beta-Ga2O3 [C2/m], Be migration by the vacancy mechanism, path: the lowest for long-range travel along one line, on Ga's site, paired with a vacancy of Ga, charge -4 / r²SCAN (remark: the pair may not be bound; a rival form or path lies close; not checked against measurements) / migration volume (positive if pressure raises the barrier): 1.5 Å³ / slope of the migration barrier with tensile biaxial strain in the (001) plane: 63 meV/% / slope of the migration barrier with tensile strain under uniaxial stress along [100]: 54 meV/%
4H-SiC [P63mc, hexagonal], diffusion of interstitial Hf, path: the lowest for long-range travel within one plane, charge +4 / r²SCAN (remark: a rival form or path lies close; not checked against measurements) / migration volume (positive if pressure raises the barrier): 1.7 Å³ / slope of the migration barrier with tensile biaxial strain in the (001) plane: 337 meV/% / slope of the migration barrier with tensile strain under uniaxial stress along [100] (minimum over orientations): 98 meV/% / slope of the migration barrier with tensile strain under uniaxial stress along [100] (maximum over orientations): 191 meV/%
Mo, migration of the Si_{Mo}–V_{Mo} pair, path: the lowest for long-range travel / RPBE (remark: a rival form or path lies close; the same calculation in PBEsol missed its lab check) / migration volume (positive if pressure raises the barrier): -0.1 Å³ / slope of the migration barrier with tensile biaxial strain in the (110) plane (minimum over orientations): -42 meV/% / slope of the migration barrier with tensile biaxial strain in the (110) plane (maximum over orientations): 47 meV/% / slope of the migration barrier with tensile strain under uniaxial stress along [100] (minimum over orientations): -15 meV/% / slope of the migration barrier with tensile strain under uniaxial stress along [100] (maximum over orientations): 8 meV/%
TiN, migration of the Ag_{Ti}–V_{Ti} pair, path: the lowest for long-range travel / GGA-PBEsol (remark: a rival form or path lies close; not checked against measurements) / migration volume (positive if pressure raises the barrier): 5.4 Å³ / slope of the migration barrier with tensile biaxial strain in the (001) plane (minimum over orientations): -184 meV/% / slope of the migration barrier with tensile biaxial strain in the (001) plane (maximum over orientations): -152 meV/% / slope of the migration barrier with tensile strain under uniaxial stress along [100] (minimum over orientations): -77 meV/% / slope of the migration barrier with tensile strain under uniaxial stress along [100] (maximum over orientations): -50 meV/%
c-In2O3, diffusion of interstitial S, path: the lowest for long-range travel, charge +2 / r²SCAN (remark: a rival form or path lies close; not checked against measurements) / migration volume (positive if pressure raises the barrier): -0.4 Å³ / slope of the migration barrier with tensile biaxial strain in the (001) plane (minimum over orientations): -64 meV/% / slope of the migration barrier with tensile biaxial strain in the (001) plane (maximum over orientations): 141 meV/% / slope of the migration barrier with tensile strain under uniaxial stress along [110] (minimum over orientations): -107 meV/% / slope of the migration barrier with tensile strain under uniaxial stress along [110] (maximum over orientations): 89 meV/%
alpha-quartz SiO2 [P3221], Pd migration by the interstitial mechanism, path: the lowest for long-range travel along one line, charge 0 / HSE (remark: a rival form or path lies close; not checked against measurements) / migration volume (positive if pressure raises the barrier): 4.7 Å³ / slope of the migration barrier with tensile biaxial strain in the (001) plane: -9 meV/% / slope of the migration barrier with tensile strain under uniaxial stress along [100] (minimum over orientations): -13 meV/% / slope of the migration barrier with tensile strain under uniaxial stress along [100] (maximum over orientations): 0 meV/%
cubic ZnS, migration of the Cl_{S}–V_{S} pair, path: the lowest for long-range travel, charge +1 / HSE (remark: a rival form or path lies close; not checked against measurements) / migration volume (positive if pressure raises the barrier): 30.2 Å³ / slope of the migration barrier with tensile biaxial strain in the (001) plane (minimum over orientations): -143 meV/% / slope of the migration barrier with tensile biaxial strain in the (001) plane (maximum over orientations): -77 meV/% / slope of the migration barrier with tensile strain under uniaxial stress along [110] (minimum over orientations): -127 meV/% / slope of the migration barrier with tensile strain under uniaxial stress along [110] (maximum over orientations): -19 meV/%
WC-type TaN, migration of the Ge_{Ta}–V_{Ta} pair, path: the lowest for long-range travel within one plane / RPBE (remark: a rival form or path lies close; not checked against measurements) / migration volume (positive if pressure raises the barrier): 3.9 Å³ / slope of the migration barrier with tensile biaxial strain in the (001) plane: -131 meV/% / slope of the migration barrier with tensile strain under uniaxial stress along [100] (minimum over orientations): -69 meV/% / slope of the migration barrier with tensile strain under uniaxial stress along [100] (maximum over orientations): -1 meV/%